Calculated properties

When a vacancy–H defect pair (V_{Si}–H_{i}) in β-SiC (3C structure, net charge -1, electron spin 1, approximate point group C3v) is calculated with HSE06 hybrid DFT, the net spin on all the C atoms is 1.89 electrons, the net spin on all the H atoms is 0.04 electrons and the net spin on all the Si atoms is 0.08 electrons.

When a C–C defect pair (C_{N}–C_{Si}) in β-Si3N4 (net charge +2, electron spin 1/2, host N site with 3 bonds to Si averaging 1.73 Å, symmetry close to Cs) is calculated with DD-PBE0 on HSE06 geometries, the net spin on all the C atoms is 0.76 electrons, the net spin on all the N atoms is 0.18 electrons and the net spin on all the Si atoms is 0.05 electrons.